* AgCu₄Sn (space group C2): HSE06 density of states N(E) averaged over approximately E_F ± 0.2 eV 0.217 states/eV per atom